crystal & symmetry & theory & result \\
\hline
MnCoSb & Fm-3m, #225 & DFT (r2SCAN) & elastic tensor component C$_{11}$ 194 GPa; elastic tensor component C$_{12}$ 54.3 GPa; elastic tensor component C$_{44}$ 68.3 GPa \\
Zr$_3$CN$_2$ & C2/c, #15 & DFT (r2SCAN) & elastic tensor component C$_{11}$ 469 GPa; elastic tensor component C$_{12}$ 132 GPa; elastic tensor component C$_{13}$ 144 GPa; elastic tensor component C$_{22}$ 481 GPa; elastic tensor component C$_{23}$ 149 GPa; elastic tensor component C$_{33}$ 463 GPa \\
Ba7Fe7F34 & C2/m & r²SCAN+U & elastic tensor component C$_{44}$ 22.7 GPa; elastic tensor component C$_{55}$ 21.1 GPa; elastic tensor component C$_{66}$ 32.8 GPa; elastic tensor component C$_{15}$ 1.9 GPa; elastic tensor component C$_{25}$ 0.2 GPa; elastic tensor component C$_{35}$ -1.7 GPa \\
MoMnNi2P4 & Pmm2 & DFT (r2SCAN) & elastic tensor component C$_{11}$ 263 GPa; elastic tensor component C$_{12}$ 112 GPa; elastic tensor component C$_{13}$ 100 GPa; elastic tensor component C$_{22}$ 298 GPa; elastic tensor component C$_{23}$ 111 GPa; elastic tensor component C$_{33}$ 271 GPa \\
Li$_4$Ba & P6$_3$/mmc, #194 & DFT (r2SCAN) & elastic tensor component C$_{11}$ 20.8 GPa; elastic tensor component C$_{12}$ 6.7 GPa; elastic tensor component C$_{13}$ 7.3 GPa; elastic tensor component C$_{33}$ 18.6 GPa; elastic tensor component C$_{44}$ 4.1 GPa \\
theta-Ni$_2$Si & P6$_3$/mmc, #194 & DFT (r2SCAN) & elastic tensor component C$_{11}$ 356 GPa; elastic tensor component C$_{12}$ 247 GPa; elastic tensor component C$_{13}$ 122 GPa; elastic tensor component C$_{33}$ 367 GPa; elastic tensor component C$_{44}$ 56.5 GPa \\
BaLa$_2$ScO$_5$ & Immm, #71 & DFT (r2SCAN) & elastic tensor component C$_{11}$ 221 GPa; elastic tensor component C$_{12}$ 49.1 GPa; elastic tensor component C$_{13}$ 97.2 GPa; elastic tensor component C$_{22}$ 185 GPa; elastic tensor component C$_{23}$ 93.5 GPa; elastic tensor component C$_{33}$ 244 GPa \\
YRhSn$_2$ & Cmcm, #63 & DFT (r2SCAN) & elastic tensor component C$_{11}$ 176 GPa; elastic tensor component C$_{12}$ 60.1 GPa; elastic tensor component C$_{13}$ 105 GPa; elastic tensor component C$_{22}$ 135 GPa; elastic tensor component C$_{23}$ 68.4 GPa; elastic tensor component C$_{33}$ 135 GPa \\